Calculated properties

At the optB88-vdW//rev-vdW-DF2 level, the reaction H2* → 2 H* on Mo(110) precovered with 12.5 NH per nm² (1.12 nm² cell) (remark: the same calculation in rev-vdW-DF2 missed its lab check on clean surfaces' barriers; it binds differently on the clean surface) shows a TS energy shift, covered minus clean surface, gas-referenced of 0.29 eV.
At the RPBE//rev-vdW-DF2 level, the reaction Ru(dmpd)2* → Ru(dmpd)* + dmpd* on Ru(0001) precovered with 1.3 dmpd per nm² (1.59 nm² cell, dmpd: 2,4-dimethylpentadienyl) (remark: the clean surface's value is doubtful; the clean surface was searched harder than the layer; the saddle is mainly another motion than the bond's breaking; it binds differently on the clean surface) shows a TS energy shift, covered minus clean surface, gas-referenced of 1.85 eV.